Simulation summary

optB88-vdW//rev-vdW-DF2 predicts that the reaction Ru(Me-amd)2(CO)2* → Ru(Me-amd)2(CO)* + CO* on Ru(0001) precovered with 13.2 Al per nm² (1.59 nm² cell, Me-amd: N,N'-dimethylacetamidinate) (remark: the same calculation in rev-vdW-DF2 missed its lab check on clean surfaces' barriers; the surface itself rearranges; the search may have missed a lower arrangement of the layer) has an activation barrier from the adsorbed reactant of 1.57 eV and an energy of the transition state relative to the gas-phase reactant of -0.46 eV.